According to r2SCAN, AsTeSe$_2$ (P1, #1) has an E$_{form}$ of -0.06 eV per atom. According to r2SCAN+U+rVV10, Cu2VO5 (P21/c) has an E$_{form}$ of -1.32 eV per atom. According to r2SCAN, Zn$_2$OSe (I$\bar{4}$2d, #122) has an E$_{form}$ of -1.14 eV per atom. According to r2SCAN, Zr$_2$ReIn (P4/mmm, #123) has an E$_{form}$ of -0.39 eV per atom. According to r2SCAN, LaAu (Pm$\bar{3}$m, #221) has an E$_{form}$ of -0.84 eV per atom. At the r2SCAN level, Ba$_3$Sr$_4$O$_7$ (R$\bar{3}$m, #166) shows an E$_{form}$ of -2.86 eV per atom. At the r2SCAN level, Ti$_4$O$_3$N (Pm$\bar{3}$m, #221) shows an E$_{form}$ of -2.38 eV per atom. According to r2SCAN, Ti$_3$Mo$_3$B$_4$ (Amm2, #38) has an E$_{form}$ of -0.72 eV per atom.